{"formula": "Si vacancy with added 2 H near the interface of nitrided SiO2 on 4H-SiC(11-20)", "case": "2.2 Å into the 4H-SiC from interface 1", "xc": "TASK", "remark": "one site in one model; one charge is only metastable; a broken-symmetry spin state; the same calculation in HSE06 missed its lab check", "+1/0 trap level above the valence band edge of 4H-SiC [eV]": -0.13}
{"formula": "a Si vacancy near the interface of Al2O3 on 4H-SiC(0001)", "case": "4.0 Å into the 4H-SiC from interface 2, the C face, (000-1), of 4H-SiC against Al2O3, at a site bonded to 4 C", "xc": "HISS", "remark": "one site in one model; a metastable level in HSE06; the defect moves or rebonds away from this site; includes a wider rearrangement of the stack; involves a charge that breaks a bond of the interface's own; a broken-symmetry spin state; the same calculation in HSE06 missed its lab check", "0/-1 trap level above the valence band edge of 4H-SiC [eV]": 1.77}